zero-bias MIM junction of FE Hf0.5Zr0.5O2(001) (Pca2_1) with W(110) on both sides, 8 cation planes thick, ordered alloy, bcc W strained to fit the film, abrupt single-domain model, polarization counted from cubic fluorite, with W in place of all the outermost cations and 1 O added for each outermost cation at its top interface by spin-polarized r²SCAN+rVV10 on geometries relaxed without spin (remark: not checked against measurements) → energy of the up-polarized state relative to the down-polarized state -0.38 J m⁻²
a shorted capacitor of tetragonal (P4mm) PbTiO3 (001) between V(001) electrodes, 16 cation planes thick, ending in TiO2 below and PbO above, bcc V strained to fit the film, abrupt single-domain model by PBEsol on r²SCAN+rVV10 geometries (remark: not checked against measurements; the electrode is strained by up to 7.9%) → energy of the up-polarized state relative to the down-polarized state 0.08 J m⁻²
parallel-plate capacitor of wurtzite-type Al0.67Sc0.33N(0001) with both Al(111) plates grounded, 8 cation planes thick, ordered alloy with zigzag chains of the rarer cation, fcc Al strained to fit the film, abrupt single-domain model, with 1/3 N added for each outermost cation at its top interface by PBEsol with a finer k-mesh on r²SCAN+rVV10 geometries (remark: not checked against measurements; an electrode reconstructed) → energy of the up-polarized state relative to the down-polarized state 0.02 J m⁻²
short-circuited IrAl/BaTiO3/IrAl (001) heterostructure with Ir-terminated IrAl and with BaTiO3 in the tetragonal P4mm phase, 16 cation planes thick, ending in TiO2 below and BaO above, CsCl-type IrAl strained to fit the film, abrupt single-domain model by LDA on r²SCAN+rVV10 geometries (remark: not checked against measurements; the electrode is strained by up to 6.2%) → energy of the up-polarized state relative to the down-polarized state -0.13 J m⁻²
short-circuited CoAl/BaTiO3/CoAl (001) heterostructure with Co-terminated CoAl and with BaTiO3 in the tetragonal P4mm phase, 16 cation planes thick, ending in TiO2 below and BaO above, CsCl-type CoAl strained to fit the film, abrupt single-domain model by PBEsol with a finer k-mesh on r²SCAN+rVV10 geometries (remark: not checked against measurements) → energy of the up-polarized state relative to the down-polarized state 0.02 J m⁻²
a shorted capacitor of tetragonal (P4mm) KNbO3 (001) between Al(001) electrodes, 16 cation planes thick, ending in NbO2 below and KO above, fcc Al strained to fit the film, abrupt single-domain model by PBEsol with a finer k-mesh on r²SCAN+rVV10 geometries (remark: not checked against measurements; an electrode reconstructed) → energy of the up-polarized state relative to the down-polarized state -0.02 J m⁻²
tetragonal (P4mm) PbTiO3(001) sandwiched between short-circuited Pt(001) electrodes, 17 cation planes thick, ending in TiO2, fcc Pt strained to fit the film, abrupt single-domain model, with Hf in place of all the outermost cations at its top interface by PBEsol with a finer k-mesh on r²SCAN+rVV10 geometries (remark: not checked against measurements) → energy of the up-polarized state relative to the down-polarized state -0.92 J m⁻²
a shorted capacitor of polar (Pca21) Hf0.5Zr0.5O2 (001) between Ti-ended TiN(111) electrodes, 8 cation planes thick, ordered alloy, rock-salt TiN strained to fit the film, abrupt single-domain model, polarization counted from cubic fluorite, with 1 O removed for each outermost cation at its top interface by spin-polarized r²SCAN+rVV10 on geometries relaxed without spin (remark: not checked against measurements; an energy is sensitive to spin) → energy of the up-polarized state relative to the down-polarized state 0.00 J m⁻²